DFT results

formula  symmetry  functional  result
RbSc₂F₇  No. 139  r2SCAN+rVV10  incompressibility 67 GPa
Bi₂Pd₅O₈  No. 115  r2SCAN+rVV10  elastic shear modulus 23 GPa; elastic modulus (E) 65.4 GPa